amorphous Si3N4 with 4.3 NH2 and 4.3 NH per nm², reaction N-H* + Hf(NMe2)4 → N-Hf(NMe2)3* + HNMe2 (Hf(NMe2)4 = tetrakis(dimethylamido)hafnium) at a full inhibitor layer of acetic acid (bound by AcOH + NH2* → C2H3O2* + NH3; 4.3 per nm²), less one molecule per cell,, 1.16 nm² cell, gas at 10 Pa by transition-state theory on rev-vdW-DF2//r²SCAN+rVV10 (remark: not checked against measurements; its edge-sharing tetrahedra may be unusually reactive; one patch of a glass that a learned potential made; the slab has a lower form; with estimated vibrations) -> Arrhenius Ea of the reaction from the adsorbed state at 250 °C 1.29 eV, log10(k/s⁻¹) from the adsorbed state at 250 °C 0.7, log10 of the reverse rate constant in s⁻¹ at 250 °C 6.1, decadic logarithm of the reaction probability per incident molecule at 250 °C -12.5
amorphous In-Zn oxide (In:Zn = 1:3), O atom (of a hydroxyl; neighbours Zn at 2.05 Å (which has 4 O), Zn at 2.09 Å (4 O), Zn at 2.13 Å (5 O); H at 0.968 Å; 0.97 Å from the defect) at interstitial H (charge +1; as a hydroxyl; nearest metals Zn at 2.3 Å, Zn at 2.4 Å, Zn at 2.5 Å, Zn at 2.6 Å and Zn at 2.7 Å) by r²SCAN with half a core hole (remark: such values missed their lab check; a learned potential made the glass) -> O K-edge onset energy relative to that of the same atom in the defect-free cell 2.11 eV, shift of the intensity-weighted mean energy of the O K-edge absorption vs. the same atom with the defect absent 1.13 eV
A-lanthanum(III) oxide, H interstitial defect neighboring an O self-interstitial, in its lowest form at each charge by r²SCAN (remark: the same atoms are lower as another defect; the pair may not be bound; the supercell may bias an open shell's anisotropy; not checked against measurements) -> lowest diagonal component of the elastic dipole tensor in its principal axes, for charge state +2 and a Fermi level at the valence band edge (positive if it swells the crystal) 13.2 eV, median eigenvalue of Pij for q = +2 and EF = Ev (positive = lattice expansion) 16.4 eV, largest principal elastic dipole component, q = +2, Fermi level referenced to and set at the VBM (positive sign for lattice dilation) 19.1 eV
Na–I pair (neutral atoms, isolated), lowest electronic state found, spin-unrestricted by scalar-relativistic r²SCAN -> ⟨S^2⟩ at 1.1 Å separation 0.00, ⟨S^2⟩ at 1.2 Å separation 0.00, ⟨S^2⟩ at 1.3 Å separation 0.00, ⟨S^2⟩ at 1.4 Å separation 0.00, ⟨S^2⟩ at 1.5 Å separation 0.00, ⟨S^2⟩ at 1.6 Å separation 0.00